Simulation summary

| formula | space group | case | theory | ¹⁴N Fermi contact hyperfine constant [MHz] | nitrogen-14 anisotropic hyperfine parameter (A∥ − a)/2 [MHz] | CQ(¹⁴N) [MHz] | ηQ | net unpaired spin inside the atomic Voronoi polyhedron [electrons] | PAW-sphere s spin population of the atom [electrons] |
|---|---|---|---|---|---|---|---|---|---|
| beta-Si3N4 | P63/m | Ti on Si's site next to interstitial H, charge 0, spin 1/2, about Cs symmetry, nucleus: N with 2 Si at 1.67 Å and 1 Ti at 1.91 Å, 1.91 Å from the atom with the most spin | hybrid DFT (HSE06) | -4.86 | 1.03 | 1.19 | 0.02 | 0.022 | -0.002 |